Calculated properties

* vacant O site near the boundary between HfO2 and GaAs(110), interface 1 (upper GaAs(110) against HfO2) + 5.4 Å into a-HfO2, site with 3 bonded Hf: DFT-HSE06 (remark: one site in one model; a metastable level; the glass itself may hold the carrier; this method missed its lab check) ε(+1/0) − E_VBM, GaAs 1.06 eV, depth of the (+1/0) level below the GaAs conduction band minimum 0.19 eV, (+1/0) charge transition level above the a-HfO2 VBM 4.46 eV, conduction band minimum of amorphous HfO2 minus the (+1/0) charge transition level 1.09 eV
* an As vacancy with added F near the interface of Al2O3 on Ga-terminated GaAs(001), 1.7 Å into the GaAs from interface 1, the upper cation-terminated (001) face of GaAs against Al2O3: TASK (remark: one site in one model; includes a wider rearrangement of the stack; its depth differs with its charge; the same calculation in HSE06 missed its lab check) ε(+2/0) − E_VBM, GaAs 0.09 eV, ε(0/-2) − E_VBM, GaAs 0.93 eV
* interstitial H near the interface of pseudomorphic In0.5Ga0.5P on GaAs(001), 4.2 Å into the GaAs from interface 1, bonded to 1 As + 1 Ga at charge +1, bonded to 1 Ga at charge -1: DFT-HSE06 (remark: one site in one model; a metastable level; this method missed its lab check) ε(+1/0) − E_VBM, GaAs 1.22 eV, depth of the (+1/0) level below the GaAs conduction band minimum 0.03 eV, ε(+1/0) − E_VBM, In0.5Ga0.5P 1.57 eV, depth of the (+1/0) level below the In0.5Ga0.5P conduction band minimum 0.19 eV